Compound, Symmetry, Case, Functional, Remark, Density of states within about 0.4 eV of the Fermi energy [states/eV per atom]
hexagonal Ga₆Zn₂Fe, P6̄2m, -, r2SCAN meta-GGA, -, 0.519
monoclinic La₃Sr₃Si₄, C2, "neutral Sr_La (site 1 of 2), 30-atom supercell", HISS, -, 0.490
monoclinic Mo₄Ti₂Si₅, C2/c, "Al_Si (next to 6 Mo, 3 Si and 1 Ti), 1 out of 20", HSE06 hybrid DFT, -, 0.379
hexagonal InTi₄GeN₂, P6̄m2, "C_N, 1 out of 8", r2SCAN+rVV10, -, 0.496
hexagonal NiLaP, P6₃/mmc, "Se_P, 1 out of 12", rVV10, -, 0.598
TiAlTa2C4, P2/m, "neutral Ti-on-Al antisite, 32-atom cell", r2SCAN+rVV10, -, 0.229
tetragonal Zr₂HfCo₆Si₆, I4/mmm, "Bi_Si (site 1 of 3), 16.7% Bi-doped", HSE06 hybrid DFT, -, 0.336
orthorhombic ordered Hf₀.₂₅Zr₀.₅Ti₀.₂₅Si₂, Amm2, "neutral V_Zr, 36-atom supercell", r2SCAN+SOC, -, 0.228
monoclinic GaIr₂, P2/m, "neutral Hᵢ, 24-atom supercell", AM05, -, 0.530
orthorhombic Al₃Ir₂La, Cmcm, "neutral Al_La, 24-atom supercell", r2SCAN meta-GGA, -, 0.412
Pt2Cu3Zn3, Pmmm, "neutral Zn vacancy (site 2 of 3), 32-atom cell", r2SCAN meta-GGA, -, 0.263
tetragonal AlNi₄Zr₅, P4/m, "Nb_Zr (4-fold site), 1 out of 15", HSEsol, -, 0.476
tetragonal AlRu₂Si, P4/mmm, "Pt_Ru, 1 out of 16", r2SCAN meta-GGA, doubtful, 0.271
Hf2Mo3Cr, R-3m, "neutral Cr-on-Mo antisite, 24-atom cell", HSE06 hybrid DFT, -, 0.456
tetragonal NbTa₈, I4/mmm, "neutral Oᵢ, 27-atom supercell", r2SCAN+rVV10, -, 1.080
tetragonal Rh₂RuYC, P4/mmm, -, MS-PBEl, "doubtful: the average over energy may be far from the value at the Fermi level itself, and can even change the other way", 0.527
rhombohedral WNb₂TaS₈, R3m, "Br_S (site 5 of 8), 1 out of 24", r2SCAN+D3(BJ), -, 0.489
half-Heusler NiTiSb, -, "Pb_Sb, 1 out of 8", r2SCAN meta-GGA, -, 1.096
Sr3CaRh8, Cm, "neutral Sr vacancy (next to 12 Rh and 4 Sr), 36-atom cell", HSE06 hybrid DFT, "doubtful: the average over energy may be far from the value at the Fermi level itself, and can even change the other way", 0.581
monoclinic Y₆AsSe₅, C2/m, -, HSE06 hybrid DFT, -, 0.386
monoclinic W₅Ti₃, C2/m, "neutral Ti_W (next to 2 Ti and 6 W), 24-atom supercell", HSE06 hybrid DFT, -, 0.741
cubic RuMn₄Ta, F4̄3m, "Ag_Ru, 1 out of 4", MS-PBEl, "doubtful: the average over energy may be far from the value at the Fermi level itself, and can even change the other way", 1.161
tetragonal NiLiNaKO₂, I4̄m2, -, PBEsol+SOC, "doubtful: the average over energy may be far from the value at the Fermi level itself, and can even change the other way", 0.445
tetragonal AlW₆Ta, P4/mmm, "neutral V_Ta, 32-atom supercell", vdW-DF2, -, 0.754